First-principles data

formula	symmetry	functional	remark	specific surface energy [J m-2]
indium gallium zinc oxide(211)	Imma	DFT (r2SCAN)	may be polar	1.28
GdFe₄B(112̄1)	P6/mmm	DFT (r2SCAN)	-	2.27